- nickel-containing Σ = 3 (112)[1-10] symmetrical tilt boundary in face-centred cubic Rh, sitting substitutionally on Rh positions, solute excess counted as 2.83 solute atoms per nm²: DFT (LDA) (remark: the functionals differ on the solute's moment) Ni impurity moment 0.00 μ_B